First-principles data

the gas-phase ligand exchange Rh(cod)Cp + AlCl3 → Rh(cod)Cl + AlCpCl2 (cod: 1,5-cyclooctadiene) was studied in transition-state theory with Eckart tunneling on PBE0-D3(BJ)//ωB97X-D3(BJ) (remark: not checked against measurements; in ωB97M-V at 300 °C it's limited by the products' separation, so only an upper bound; overstated, as the saddle lies below the reactants), where its log10 of the rate constant in cm³ molecule⁻¹ s⁻¹ (100 °C, high-pressure limit) equals -24.7, its log10 of the rate constant in cm³ molecule⁻¹ s⁻¹ (200 °C, high-pressure limit) equals -21.1, its log10 of the rate constant in cm³ molecule⁻¹ s⁻¹ (300 °C, high-pressure limit) equals -18.8 and its log10 of the rate constant in cm³ molecule⁻¹ s⁻¹ (400 °C, high-pressure limit) equals -17.1.
Within transition-state theory with Eckart tunneling on ωB97M-V//ωB97X-D3(BJ), the gas-phase protolysis SiHCl3 + (CH3)2NNH2 → SiCl3NHN(CH3)2 + H2 (remark: this method missed its lab check on rates) is found to have a log10 of the rate constant in cm³ molecule⁻¹ s⁻¹ (100 °C, high-pressure limit) of -35.4, a log10 of the rate constant in cm³ molecule⁻¹ s⁻¹ (200 °C, high-pressure limit) of -31.4, a log10 of the rate constant in cm³ molecule⁻¹ s⁻¹ (300 °C, high-pressure limit) of -28.7 and a log10 of the rate constant in cm³ molecule⁻¹ s⁻¹ (400 °C, high-pressure limit) of -26.7.
Within transition-state theory with Eckart tunneling on PW6B95-D3(BJ)//ωB97X-D3(BJ), the gas-phase abstraction Ir(EtCp)(chd) + H → Ir(cyclo[C(CHCH3)CHCHCHCH])(chd) + H2 (chd: 1,3-cyclohexadiene) (remark: not checked against measurements) is found to have a log10 of the rate constant in cm³ molecule⁻¹ s⁻¹ (100 °C, high-pressure limit) of -12.7, a log10 of the rate constant in cm³ molecule⁻¹ s⁻¹ (200 °C, high-pressure limit) of -12.3, a log10 of the rate constant in cm³ molecule⁻¹ s⁻¹ (300 °C, high-pressure limit) of -12.0 and a log10 of the rate constant in cm³ molecule⁻¹ s⁻¹ (400 °C, high-pressure limit) of -11.8.
the ligand-exchange pathway from B(CH3)3 + AlCl3 to BCl(CH3)2 + Al(CH3)Cl2 in the gas phase was studied in transition-state theory with Eckart tunneling on PBE0-D3(BJ)//ωB97X-D3(BJ) (remark: not checked against measurements), where its log10 of the rate constant in cm³ molecule⁻¹ s⁻¹ (100 °C, high-pressure limit) equals -17.5, its log10 of the rate constant in cm³ molecule⁻¹ s⁻¹ (200 °C, high-pressure limit) equals -16.9, its log10 of the rate constant in cm³ molecule⁻¹ s⁻¹ (300 °C, high-pressure limit) equals -16.4 and its log10 of the rate constant in cm³ molecule⁻¹ s⁻¹ (400 °C, high-pressure limit) equals -16.0.
the gas-phase reaction MoO2Br2 + cyclo[NHSiH2NHSiH2] → MoO2(NHSiH2NHSiH2Br)Br (second reactant: a molecular model of a silazane ring of two Si; surface modeled: silicon nitride) was studied in transition-state theory with Eckart tunneling on r2SCAN-D4//ωB97X-D3(BJ) (remark: not checked against measurements; a structure keeps a stray imaginary mode; overstated, as the saddle lies below the reactants), where its log10 of the rate constant in cm³ molecule⁻¹ s⁻¹ (100 °C, high-pressure limit) equals -16.1, its log10 of the rate constant in cm³ molecule⁻¹ s⁻¹ (200 °C, high-pressure limit) equals -16.1, its log10 of the rate constant in cm³ molecule⁻¹ s⁻¹ (300 °C, high-pressure limit) equals -16.0 and its log10 of the rate constant in cm³ molecule⁻¹ s⁻¹ (400 °C, high-pressure limit) equals -15.9.
Within transition-state theory with Eckart tunneling on r2SCAN-D4//ωB97X-D3(BJ), the gas-phase reaction HfCl4 + SiH3OSiOSiH3 → Hf(SiCl(OSiH3)2)Cl3 (second reactant: a molecular model of a twofold Si, which is a silylene; surface modeled: silica) (remark: not checked against measurements; overstated, as the saddle lies below the reactants) is found to have a log10 of the rate constant in cm³ molecule⁻¹ s⁻¹ (100 °C, high-pressure limit) of -9.7, a log10 of the rate constant in cm³ molecule⁻¹ s⁻¹ (200 °C, high-pressure limit) of -10.2, a log10 of the rate constant in cm³ molecule⁻¹ s⁻¹ (300 °C, high-pressure limit) of -11.1 and a log10 of the rate constant in cm³ molecule⁻¹ s⁻¹ (400 °C, high-pressure limit) of -11.7.
Within transition-state theory with Eckart tunneling on ωB97M-V//ωB97X-D3(BJ), the gas-phase ligand exchange Mo((CH3)3CN)2(N(CH3)2)2 + Si2H6 → MoH((CH3)3CN)2(N(CH3)2) + CH3N(CH3)SiH2SiH3 (remark: not checked against measurements) is found to have a log10 of the rate constant in cm³ molecule⁻¹ s⁻¹ (100 °C, high-pressure limit) of -23.1, a log10 of the rate constant in cm³ molecule⁻¹ s⁻¹ (200 °C, high-pressure limit) of -21.8, a log10 of the rate constant in cm³ molecule⁻¹ s⁻¹ (300 °C, high-pressure limit) of -20.9 and a log10 of the rate constant in cm³ molecule⁻¹ s⁻¹ (400 °C, high-pressure limit) of -20.2.
Within transition-state theory with Eckart tunneling on r2SCAN-D4//ωB97X-D3(BJ), the gas-phase silylation Ti(N(CH3)2)3Cp + SiH4 → Ti(N(CH3)2)2(SiH3)Cp + HN(CH3)2 (remark: not checked against measurements) is found to have a log10 of the rate constant in cm³ molecule⁻¹ s⁻¹ (100 °C, high-pressure limit) of -30.3, a log10 of the rate constant in cm³ molecule⁻¹ s⁻¹ (200 °C, high-pressure limit) of -26.7, a log10 of the rate constant in cm³ molecule⁻¹ s⁻¹ (300 °C, high-pressure limit) of -24.4 and a log10 of the rate constant in cm³ molecule⁻¹ s⁻¹ (400 °C, high-pressure limit) of -22.7.
Within transition-state theory with Eckart tunneling on PW6B95-D3(BJ)//ωB97X-D3(BJ), the gas-phase reaction between RhCl(CO)2 and CH3 yielding Rh(CO)2 and CH3Cl by abstraction (remark: not checked against measurements; the pair may be trapped as a complex) is found to have a log10 of the rate constant in cm³ molecule⁻¹ s⁻¹ (100 °C, high-pressure limit) of -16.5, a log10 of the rate constant in cm³ molecule⁻¹ s⁻¹ (200 °C, high-pressure limit) of -15.9, a log10 of the rate constant in cm³ molecule⁻¹ s⁻¹ (300 °C, high-pressure limit) of -15.4 and a log10 of the rate constant in cm³ molecule⁻¹ s⁻¹ (400 °C, high-pressure limit) of -15.1.
Within transition-state theory with Eckart tunneling on PW6B95-D3(BJ)//ωB97X-D3(BJ), the gas-phase abstraction reaction of H atoms with CrO2Cl2 to give CrO2Cl and HCl (remark: not checked against measurements) is found to have a log10 of the rate constant in cm³ molecule⁻¹ s⁻¹ (100 °C, high-pressure limit) of -11.3, a log10 of the rate constant in cm³ molecule⁻¹ s⁻¹ (200 °C, high-pressure limit) of -11.1, a log10 of the rate constant in cm³ molecule⁻¹ s⁻¹ (300 °C, high-pressure limit) of -10.9 and a log10 of the rate constant in cm³ molecule⁻¹ s⁻¹ (400 °C, high-pressure limit) of -10.7.
the formation of CpNiH and AlH2(CH2CHCH2) from CpNi(allyl) and AlH3 by gas-phase ligand exchange was studied in transition-state theory with Eckart tunneling on PBE0-D3(BJ)//ωB97X-D3(BJ) (remark: not checked against measurements; in ωB97M-V at 300 °C it's limited by the products' separation, so only an upper bound; part of the path wasn't followed, so the barrier may be higher; needs a change of spin, so may be far slower; overstated, as the saddle lies below the reactants), where its log10 of the rate constant in cm³ molecule⁻¹ s⁻¹ (100 °C, triplet path, high-pressure limit) equals -15.4, its log10 of the rate constant in cm³ molecule⁻¹ s⁻¹ (200 °C, triplet path, high-pressure limit) equals -13.4, its log10 of the rate constant in cm³ molecule⁻¹ s⁻¹ (300 °C, triplet path, high-pressure limit) equals -12.1 and its log10 of the rate constant in cm³ molecule⁻¹ s⁻¹ (400 °C, triplet path, high-pressure limit) equals -11.2.
the gas-phase reaction MoOCl4 + SiF(OSiH3)3 → MoOCl3F + SiCl(OSiH3)3 (second reactant: a molecular model of a fluoride; surface modeled: silica) was studied in transition-state theory with Eckart tunneling on ωB97M-V//ωB97X-D3(BJ) (remark: not checked against measurements), where its log10 of the rate constant in cm³ molecule⁻¹ s⁻¹ (100 °C, high-pressure limit) equals -27.7, its log10 of the rate constant in cm³ molecule⁻¹ s⁻¹ (200 °C, high-pressure limit) equals -25.2, its log10 of the rate constant in cm³ molecule⁻¹ s⁻¹ (300 °C, high-pressure limit) equals -23.6 and its log10 of the rate constant in cm³ molecule⁻¹ s⁻¹ (400 °C, high-pressure limit) equals -22.4.
the silylation channel of the gas-phase AlH(CH3)2 + SiH2Cl2 reaction leading to Al(SiHCl2)(CH3)2 + H2 was studied in transition-state theory with Eckart tunneling on PW6B95-D3(BJ)//ωB97X-D3(BJ) (remark: not checked against measurements), where its log10 of the rate constant in cm³ molecule⁻¹ s⁻¹ (100 °C, high-pressure limit) equals -27.2, its log10 of the rate constant in cm³ molecule⁻¹ s⁻¹ (200 °C, high-pressure limit) equals -24.6, its log10 of the rate constant in cm³ molecule⁻¹ s⁻¹ (300 °C, high-pressure limit) equals -22.9 and its log10 of the rate constant in cm³ molecule⁻¹ s⁻¹ (400 °C, high-pressure limit) equals -21.6.
Within transition-state theory with Eckart tunneling on r2SCAN-D4//ωB97X-D3(BJ), the gas-phase reaction Hf(CH3O)3Cp + Si(OH)(NH2)3 → Hf(OSi(NH2)3)(CH3O)2Cp + CH3OH (second reactant: a molecular model of a silanol on nitride; surface modeled: silicon nitride) (remark: not checked against measurements; overstated, as the saddle lies below the reactants) is found to have a log10 of the rate constant in cm³ molecule⁻¹ s⁻¹ (100 °C, high-pressure limit) of -12.6, a log10 of the rate constant in cm³ molecule⁻¹ s⁻¹ (200 °C, high-pressure limit) of -13.6, a log10 of the rate constant in cm³ molecule⁻¹ s⁻¹ (300 °C, high-pressure limit) of -14.2 and a log10 of the rate constant in cm³ molecule⁻¹ s⁻¹ (400 °C, high-pressure limit) of -14.6.
Within transition-state theory with Eckart tunneling on CCSD(T)//ωB97X-D3(BJ), the ligand-exchange pathway from TaF5 + SiH2Cl2 to TaClF4 + SiH2ClF in the gas phase (remark: not checked against measurements; its basis overbinds saddles with such heavy atoms, so the barrier is probably too low) is found to have a log10 of the rate constant in cm³ molecule⁻¹ s⁻¹ (100 °C, high-pressure limit) of -19.7, a log10 of the rate constant in cm³ molecule⁻¹ s⁻¹ (200 °C, high-pressure limit) of -18.6, a log10 of the rate constant in cm³ molecule⁻¹ s⁻¹ (300 °C, high-pressure limit) of -17.9 and a log10 of the rate constant in cm³ molecule⁻¹ s⁻¹ (400 °C, high-pressure limit) of -17.4.
Within transition-state theory with Eckart tunneling on PW6B95-D3(BJ)//ωB97X-D3(BJ), the gas-phase reaction between WF6 and SiCl2 yielding the insertion product W(SiCl2F)F5 (remark: the same calculation in ωB97M-V missed its lab check on rates; may be far slower at low pressure) is found to have a log10 of the rate constant in cm³ molecule⁻¹ s⁻¹ (100 °C, high-pressure limit) of -19.9, a log10 of the rate constant in cm³ molecule⁻¹ s⁻¹ (200 °C, high-pressure limit) of -18.7, a log10 of the rate constant in cm³ molecule⁻¹ s⁻¹ (300 °C, high-pressure limit) of -17.9 and a log10 of the rate constant in cm³ molecule⁻¹ s⁻¹ (400 °C, high-pressure limit) of -17.3.
the gas-phase ligand exchange Cu(iPr-amd) + AlCl3 → CuCl + Al(iPr-amd)Cl2 (iPr-amd: N,N'-diisopropylacetamidinate) was studied in transition-state theory with Eckart tunneling on PBE0-D3(BJ)//ωB97X-D3(BJ) (remark: not checked against measurements; in ωB97M-V at 300 °C it's limited by collisions, so only an upper bound; overstated, as the saddle lies below the reactants; the pair may be trapped as a complex), where its log10 of the rate constant in cm³ molecule⁻¹ s⁻¹ (100 °C, high-pressure limit) equals -9.6, its log10 of the rate constant in cm³ molecule⁻¹ s⁻¹ (200 °C, high-pressure limit) equals -9.6, its log10 of the rate constant in cm³ molecule⁻¹ s⁻¹ (300 °C, high-pressure limit) equals -9.5 and its log10 of the rate constant in cm³ molecule⁻¹ s⁻¹ (400 °C, high-pressure limit) equals -9.5.
Within transition-state theory with Eckart tunneling on PBE0-D3(BJ)//ωB97X-D3(BJ), the gas-phase abstraction SiHCl3 + NH2 → SiCl3 + NH3 is found to have a log10 of the rate constant in cm³ molecule⁻¹ s⁻¹ (100 °C, high-pressure limit) of -12.8, a log10 of the rate constant in cm³ molecule⁻¹ s⁻¹ (200 °C, high-pressure limit) of -12.7, a log10 of the rate constant in cm³ molecule⁻¹ s⁻¹ (300 °C, high-pressure limit) of -12.7 and a log10 of the rate constant in cm³ molecule⁻¹ s⁻¹ (400 °C, high-pressure limit) of -12.6.
Ga(CH3)3 + H2O2 → Ga(CH3)2(OOH) + CH4 (gas-phase protonolysis) was studied in transition-state theory with Eckart tunneling on PW6B95-D3(BJ)//ωB97X-D3(BJ) (remark: the same calculation in ωB97M-V missed its lab check on rates), where its log10 of the rate constant in cm³ molecule⁻¹ s⁻¹ (100 °C, high-pressure limit) equals -18.9, its log10 of the rate constant in cm³ molecule⁻¹ s⁻¹ (200 °C, high-pressure limit) equals -17.9, its log10 of the rate constant in cm³ molecule⁻¹ s⁻¹ (300 °C, high-pressure limit) equals -17.1 and its log10 of the rate constant in cm³ molecule⁻¹ s⁻¹ (400 °C, high-pressure limit) equals -16.6.
the gas-phase ligand exchange TiCpCl3 + Si2H6 → TiHCpCl2 + SiH3SiH2Cl was studied in transition-state theory with Eckart tunneling on r2SCAN-D4//ωB97X-D3(BJ) (remark: not checked against measurements), where its log10 of the rate constant in cm³ molecule⁻¹ s⁻¹ (100 °C, high-pressure limit) equals -30.8, its log10 of the rate constant in cm³ molecule⁻¹ s⁻¹ (200 °C, high-pressure limit) equals -27.6, its log10 of the rate constant in cm³ molecule⁻¹ s⁻¹ (300 °C, high-pressure limit) equals -25.6 and its log10 of the rate constant in cm³ molecule⁻¹ s⁻¹ (400 °C, high-pressure limit) equals -24.1.
Within transition-state theory with Eckart tunneling on PW6B95-D3(BJ)//ωB97X-D3(BJ), the bimolecular gas-phase addition step H2O + RuO4 → RuO3(OH)2 (remark: not checked against measurements; may be far slower at low pressure) is found to have a log10 of the rate constant in cm³ molecule⁻¹ s⁻¹ (100 °C, high-pressure limit) of -31.1, a log10 of the rate constant in cm³ molecule⁻¹ s⁻¹ (200 °C, high-pressure limit) of -27.2, a log10 of the rate constant in cm³ molecule⁻¹ s⁻¹ (300 °C, high-pressure limit) of -24.7 and a log10 of the rate constant in cm³ molecule⁻¹ s⁻¹ (400 °C, high-pressure limit) of -22.8.
Within transition-state theory with Eckart tunneling on ωB97M-V//ωB97X-D3(BJ), the silylation channel of the gas-phase Ga(C2H5)3 + SiH4 reaction leading to Ga(C2H5)2(SiH3) + C2H6 (remark: not checked against measurements) is found to have a log10 of the rate constant in cm³ molecule⁻¹ s⁻¹ (100 °C, high-pressure limit) of -32.1, a log10 of the rate constant in cm³ molecule⁻¹ s⁻¹ (200 °C, high-pressure limit) of -28.2, a log10 of the rate constant in cm³ molecule⁻¹ s⁻¹ (300 °C, high-pressure limit) of -25.5 and a log10 of the rate constant in cm³ molecule⁻¹ s⁻¹ (400 °C, high-pressure limit) of -23.6.
the gas-phase oxidative-addition pathway from Rh(CH2CHCH2)(CO) + H2O to RhH(CH2CHCH2)(OH)(CO) was studied in transition-state theory with Eckart tunneling on PBE0-D3(BJ)//ωB97X-D3(BJ) (remark: the same calculation in ωB97M-V missed its lab check on rates; may be far slower at low pressure), where its log10 of the rate constant in cm³ molecule⁻¹ s⁻¹ (100 °C, high-pressure limit) equals -20.7, its log10 of the rate constant in cm³ molecule⁻¹ s⁻¹ (200 °C, high-pressure limit) equals -19.2, its log10 of the rate constant in cm³ molecule⁻¹ s⁻¹ (300 °C, high-pressure limit) equals -18.2 and its log10 of the rate constant in cm³ molecule⁻¹ s⁻¹ (400 °C, high-pressure limit) equals -17.5.
Within transition-state theory with Eckart tunneling on CCSD(T)//ωB97X-D3(BJ), the gas-phase addition MoOF4 + SiH2Cl2 → Mo(SiH2ClO)ClF4 (remark: not checked against measurements; may be far slower at low pressure; its basis overbinds saddles with such heavy atoms, so the barrier is probably too low) is found to have a log10 of the rate constant in cm³ molecule⁻¹ s⁻¹ (100 °C, high-pressure limit) of -32.9, a log10 of the rate constant in cm³ molecule⁻¹ s⁻¹ (200 °C, high-pressure limit) of -29.1, a log10 of the rate constant in cm³ molecule⁻¹ s⁻¹ (300 °C, high-pressure limit) of -26.5 and a log10 of the rate constant in cm³ molecule⁻¹ s⁻¹ (400 °C, high-pressure limit) of -24.8.